Crystal & Symmetry & Case & Functional & Remark & ΔH$_{f}$ [eV/atom] & measured \\
\hline
tetragonal Ag1 Mg1 Sn1 & No. 139 & - & r²SCAN & - & -0.1 & - \\
rhombohedral F3 H1 Mg8 N4 & No. 166 & - & WC & doubtful: it includes the strain energy of another functional's geometry & -1.5 & - \\
SrMg6In2 & P4/mmm & - & MS-B86bl & - & -0.2 & - \\
monoclinic Cu2SiS3 & Cc & - & r²SCAN & - & -0.6 & - \\
monoclinic ordered Mg$_{0.5}$Zn$_{0.5}$Se & No. 8 & - & HSE06 & - & -1.1 & - \\
tetragonal Ge3 Nb1 Ta4 & No. 140 & - & PBEsol & - & -0.4 & - \\
monoclinic Au3 Ba1 O6 Sr2 & No. 12 & - & MACE-MPA-0 (machine-learned potential) & - & -1.5 & - \\
tetragonal Au2 Br1 Cs3 & No. 123 & - & PBEsol & - & -0.7 & - \\
LiFeSn2O6 & C2/c & - & r²SCAN+rVV10 & not the ground state; doubtful: it includes the strain energy of another functional's geometry & -1.8 & - \\
tetragonal In1 Sc1 Zr1 & No. 107 & - & r²SCAN & - & -0.4 & - \\
monoclinic Au2 Bi1 In1 Sn1 & No. 12 & - & HSE06 & doubtful: it includes the strain energy of another functional's geometry & -0.1 & - \\
ScCu5 & F-43m & - & PET-OMat-S (machine-learned potential) & - & -0.2 & - \\
tetragonal Fe1 Pt4 Rh5 & No. 123 & - & PET-OMat-S (machine-learned potential) & not the ground state & 0.0 & - \\
tetragonal Al4 Rh1 Ru3 & No. 139 & - & PBEsol & - & -0.8 & - \\
In2GaTeSe2 & Cm & sheet, 1 layer & SG4 & doubtful: it includes the strain energy of another functional's geometry & -0.4 & - \\
tetragonal Ac1 As1 O1 Zn1 & No. 129 & - & HSE06 & - & -2.0 & - \\
LaRhSi2 & Cmcm & - & HSE06 & doubtful: it includes the strain energy of another functional's geometry & -1.1 & - \\
tetragonal As1 Ga1 In2 Sb2 & No. 119 & - & PBEsol & - & -0.1 & - \\
monoclinic Bi1 La2 O8 Sb1 & No. 5 & - & HSE06 & - & -2.2 & - \\
hexagonal ordered Zr$_{6}$IrTe$_{0.5}$Se$_{1.5}$ & No. 174 & - & PBEsol & - & -0.8 & - \\
orthorhombic Mg2 Sc1 Sn3 & No. 65 & - & r²SCAN+D3(BJ)-ATM & - & -0.3 & - \\
Cu2GeS3 & Fdd2 & - & HSE06 & doubtful: it includes the strain energy of another functional's geometry & -0.4 & Cu2GeS3 (Cc): formation enthalpy = -226 kJ/mol (298 K, EMF) \\
monoclinic ordered Co$_{3}$Al$_{3.5}$Ga$_{0.5}$ & No. 6 & - & N12 & doubtful: it includes the strain energy of another functional's geometry & -0.5 & - \\
orthorhombic I1 S1 Y1 & No. 59 & - & r²SCAN+D3(BJ)-ATM+SOC & doubtful: it includes the strain energy of another functional's geometry & -2.3 & - \\
rhombohedral Ca2 Sr1 Zn9 & No. 166 & - & LDA & - & -0.3 & - \\
MgCd3PdPtCu6 & R3m & - & BEEF-vdW & doubtful: it includes the strain energy of another functional's geometry & -0.2 & - \\
orthorhombic Cd4 Pb1 Te5 & No. 44 & - & PET-OMat-S (machine-learned potential) & - & -0.4 & - \\
tetragonal Ba4 P1 Sn1 & No. 123 & - & r²SCAN & - & -0.9 & - \\
tetragonal Ir1 Mg1 Zn2 & No. 119 & - & LDA & doubtful: it includes the strain energy of another functional's geometry & -0.2 & - \\
TaW2Mo2Si10 & I4/mmm & - & vdW-DF3-opt1 & doubtful: it includes the strain energy of another functional's geometry & -0.4 & - \\
tetragonal Au5 Sr1 Zn1 & No. 119 & - & r²SCAN-L & doubtful: it includes the strain energy of another functional's geometry & -0.4 & - \\
monoclinic Fe1 Mn3 Ni3 Pt1 & No. 6 & - & PET-OMat-S (machine-learned potential) & - & 0.0 & - \\